dithallium tritelluride (Tl2Te3) (#15), (0 1 0) face, film thickness 6.5 Å
functional: PBEsol
electron affinity: 3.94 eV

NbRu2Fe(1 1 0) (#123), film thickness 6.6 Å
functional: LDA
magnetic moment: 0.79 μB per atom

Cd2SSe (I-42d), (110) surface, 8.4 Å film
functional: r²SCAN+D4
specific surface energy: 0.49 J m⁻²

PdSnTeSe3 (#4)
functional: PET-MAD-S 1.6 (machine-learned potential)
bulk modulus B_0: 20 GPa

BaSr3IrS6 (#167)
functional: PBEsol
mean atomic volume: 23.8 Å³/atom

V2Te (P4/nmm), I substituting for Te, 1 in 8
functional: r²SCAN+D3(BJ)
cell length a: 3.223 Å
cell length c: 10.36 Å
⟨d_NN⟩ (dopant site, 9-fold coordination): 2.984 Å
per-atom volume change ΔV/V_0: 0.595 %

La9Al3N2 (P-3m1)
functional: r2SCAN
near-Fermi-level density of states (DOS, window half-width ≈ 0.4 eV): 0.810 states/eV per atom

Mn2Fe3PtNi2 (Pm), neutral Ni-on-Mn antisite (next to 6 Fe, 3 Mn, 1 Ni and 2 Pt), 32-atom cell
functional: PBEsol
remark: doubtful: a reported test of magnetic order or of stability may not show what is said of it
M_tot per cell: 24.13 μB
largest single-site spin moment (m_max): 2.540 μB